Calculated properties

formula	case	functional	remark	result
amorphous SiO2 with 4.1 OH per nm²	bis(1-dimethylamino-2-propoxo)copper adsorbed on a full inhibitor layer of (dimethylamino)trimethylsilane (bound by SiMe3(NMe2) + H* → SiC3H9* + C2H7N; 2.8 per nm²), 1.45 nm² cell, gas at 10 Pa	transition-state theory on HSE06-D3(BJ)//r²SCAN+rVV10	not checked against measurements; crowded by its periodic images; one patch of a glass that a learned potential made; the slab has a lower form; with estimated vibrations	log₁₀ of the equilibrium fractional surface coverage of the undissociated molecule at 250 °C, reactions excluded -8.7
TiN(100) (clean surface)	H2 adsorbed on a full inhibitor layer of methanesulfonic acid (bound by MeSO3H → CH3SO3* + ½ H2; 5.6 per nm²), 1.78 nm² supercell, gas pressure 10 Pa	transition-state theory on optB88-vdW//r²SCAN+rVV10	r2SCAN+rVV10 missed its lab check on layers' densities and losses	log₁₀ of the equilibrium fractional surface coverage of the undissociated molecule at 250 °C, reactions excluded -7.4
bare Cu(111)	Si(NCO)4 adsorbed, 0.88 nm² cell, gas at 10 Pa	transition-state theory on r²SCAN+rVV10	-	log₁₀ of the equilibrium fractional surface coverage of the undissociated molecule at 250 °C, reactions excluded -6.4
OH-covered wurtzite CoO(0001) (5.7 bridging OH/nm²) as a model for the native oxide on Co	H2O adsorbed on a full inhibitor layer of butylphosphonic acid (bound by BuPO3H2 → PC4H10O3* + H*; 2.8 per nm²), 1.40 nm² supercell, gas pressure 10 Pa	transition-state theory on optB88-vdW//r²SCAN+rVV10	r2SCAN+rVV10 missed its lab check on layers' densities and losses; includes a rearrangement of the surface; this method nearly closes the oxide's gap	log₁₀ of the equilibrium fractional surface coverage of the undissociated molecule at 250 °C, reactions excluded -7.3
(0001) facet of wurtzite-type ZnO bearing 5.6 bridging hydroxyl (OH) groups per square nanometer	MoO2Cl2 adsorbed on a full inhibitor layer of (dimethylamino)trimethylsilane (bound by SiMe3(NMe2) + H* → SiC3H9* + C2H7N; 2.8 per nm²), 1.44 nm² supercell, gas pressure 10 Pa	transition-state theory on optB88-vdW//r²SCAN+rVV10	not checked against measurements; the polar slab has an unscreened field; with estimated vibrations	log₁₀ of the equilibrium fractional surface coverage of the undissociated molecule at 400 °C, reactions excluded -10.6
bare tungsten(110)	MoOCl4 adsorbed on a full inhibitor layer of butanethiol (bound by BuSH → C4H9S* + ½ H2; 6.1 per nm²), 1.48 nm² supercell, gas pressure 10 Pa	transition-state theory on r²SCAN+rVV10	not checked against measurements; each molecule is taken to wait as the bound ion; the adsorbed precursor is ionized, so this holds only at about one per cell; with estimated vibrations	log₁₀ of the equilibrium fractional surface coverage of the undissociated molecule at 400 °C, reactions excluded -0.2
Si(100)-(2×1), with one H on each dimer atom, carrying the product of MoOF4 → MoOF4* (with new covalent bonds, with further changes of bonds)	H2 adsorbed, 1.18 nm² cell, gas at 10 Pa	transition-state theory on HSE06-D3(BJ)//r²SCAN+rVV10	not checked against measurements; the precursor's own reaction is doubtful	log₁₀ of the equilibrium fractional surface coverage of the undissociated molecule at 250 °C, reactions excluded -9.0
a-Al<sub>2</sub>O<sub>3</sub> slab with 7.2 surface OH per nm²	H2O adsorbed on a full inhibitor layer of butylphosphonic acid (bound by BuPO3H2 + OH* → PC4H10O3* + H2O; 5.4 per nm²), 1.11 nm² supercell, gas pressure 10 Pa	transition-state theory on optB88-vdW//r²SCAN+rVV10	r2SCAN+rVV10 missed its lab check on layers' densities and losses; one patch of a glass that a learned potential made; the reference surface relaxed to a lower form; the slab has a lower form	log₁₀ of the equilibrium fractional surface coverage of the undissociated molecule at 250 °C, reactions excluded -8.7
a-HfO<sub>2</sub> slab with 6.7 surface OH per nm²	tris(methylcyclopentadienyl)yttrium adsorbed, 1.19 nm² supercell, gas pressure 10 Pa	transition-state theory on ωB97M-V//r²SCAN+rVV10	not checked against measurements; crowded by its periodic images; one patch of a glass that a learned potential made	log₁₀ of the equilibrium fractional surface coverage of the undissociated molecule at 250 °C, reactions excluded -0.5
bare cubic TaN(100), distorted	tricarbonyl(2,3-dimethylbutadiene)ruthenium adsorbed, 1.54 nm² cell, gas at 10 Pa	transition-state theory on rev-vdW-DF2//r²SCAN+rVV10	not checked against measurements; a structure isn't fully relaxed; includes a rearrangement of the surface; its electronic state is in doubt; the adsorbed molecule has a nearly broken bond; the ideal slab's distortion is peculiar to this cell	log₁₀ of the equilibrium fractional surface coverage of the undissociated molecule at 250 °C, reactions excluded 0.0
a-TiO<sub>2</sub> slab with 4.1 surface OH per nm²	TiCl4 adsorbed on a full inhibitor layer of acetylacetone (enol) (bound by Hacac + OH* → C5H7O2* + H2O; 2.0 per nm²), less one molecule per cell,, 1.46 nm² supercell, gas pressure 10 Pa	transition-state theory on optB88-vdW//r²SCAN+rVV10	not checked against measurements; a better pose may have been missed; one patch of a glass that a learned potential made; with estimated vibrations	log₁₀ of the equilibrium fractional surface coverage of the undissociated molecule at 250 °C, reactions excluded -3.6
NiAl(110) (clean surface)	bis(ethylcyclopentadienyl)ruthenium adsorbed on a full inhibitor layer of butanethiol (bound by BuSH → C4H9S* + ½ H2; 6.5 per nm²), less one molecule per cell,, 0.92 nm² supercell, gas pressure 10 Pa	transition-state theory on optB88-vdW//r²SCAN+rVV10	not checked against measurements; the reference layer relaxed to a lower form; with estimated vibrations	log₁₀ of the equilibrium fractional surface coverage of the undissociated molecule at 250 °C, reactions excluded -5.2
Mo(110)-(2×1)-O (0.5 ML, threefold hollow sites)	MoCl5 adsorbed on a full inhibitor layer of (dimethylamino)trimethylsilane (bound by SiMe3(NMe2) → SiC3H9* + C2H6N*; 1.1 per nm²), less one molecule per cell,, 1.82 nm² supercell, gas pressure 10 Pa	transition-state theory on optB88-vdW//r²SCAN+rVV10	not checked against measurements; with estimated vibrations	log₁₀ of the equilibrium fractional surface coverage of the undissociated molecule at 400 °C, reactions excluded 0.0
bare ruthenium(10-10)	MoCl5 adsorbed on a full inhibitor layer of (dimethylamino)trimethylsilane (bound by SiMe3(NMe2) → SiC5H14N* + ½ H2; 2.2 per nm²), less one molecule per cell,, 0.92 nm² supercell, gas pressure 10 Pa	transition-state theory on r²SCAN+rVV10	not checked against measurements; r2SCAN+rVV10's magnetism here may be an artefact; the inhibitors move aside, over an unknown barrier; with estimated vibrations	log₁₀ of the equilibrium fractional surface coverage of the undissociated molecule at 400 °C, reactions excluded 0.0
2×1-reconstructed Ge(100) with both atoms of each dimer terminated by one H apiece	tricarbonyl(trimethylenemethane)ruthenium adsorbed, 1.28 nm² supercell, gas pressure 10 Pa	transition-state theory on ωB97M-V//r²SCAN+rVV10	not checked against measurements	log₁₀ of the equilibrium fractional surface coverage of the undissociated molecule at 250 °C, reactions excluded -8.7
Cu<sub>2</sub>O(100) slab with 5.6 bridge-bonded OH per nm² (native Cu oxide model)	bis(acetylacetonato)dioxomolybdenum adsorbed, 1.43 nm² supercell, gas pressure 10 Pa	transition-state theory on HSE06-D3(BJ)//r²SCAN+rVV10	not checked against measurements; crowded by its periodic images; its electronic state is in doubt	log₁₀ of the equilibrium fractional surface coverage of the undissociated molecule at 250 °C, reactions excluded -4.5
amorphous Si<sub>3</sub>N<sub>4</sub> with surface densities of 4.3 NH<sub>2</sub> and 4.3 NH per nm²	MoCl5 adsorbed on a full inhibitor layer of phenol (bound by phenol → C6H5O* + H*; 1.7 per nm²), 1.16 nm² supercell, gas pressure 10 Pa	transition-state theory on optB88-vdW//r²SCAN+rVV10	not checked against measurements; one patch of a glass that a learned potential made; the slab has a lower form; with estimated vibrations	log₁₀ of the equilibrium fractional surface coverage of the undissociated molecule at 400 °C, reactions excluded -2.6